Simulation summary

Compound	Space group	Case	Theory	Remark	Result
Zr3SeS	Cmcm	-	PET-OMat-S (machine-learned potential)	-	E_f -1.12 eV per atom
HfZrSnC	P-3m1	-	DFT (PBEsol)	-	mean atomic volume 17.3 Å³ per atom
Nb2MoZn	P4/mmm	-2.25% uniaxial strain along [110]	r2SCAN meta-GGA	-	average Poisson strain 0.813 %
zinc metavanadate	Amm2	-	SOGGA	-	E_f -2.07 eV per atom
GdIr2Ga2	I4/mmm	+2% uniaxial strain along [001]	PBEsol+U	-	magnetization M 1.45 μB/atom
Zr3Ga5	Pmmm	-	HSE12	-	mean atomic volume 18.0 Å³ per atom
Mg2CdHg4S7	R3m	-	DFT (PBEsol)	without LO-TO splitting	highest phonon wavenumber at q = 0 (without LO–TO splitting) 371 cm-1
Ca5MgLa4	P2/m	-	HISS	doubtful: the cell and its end members may not have kept one structure	enthalpy of mixing ΔH_mix from the R-3m end members Ca3La2 and Mg3La2 5.315 meV/atom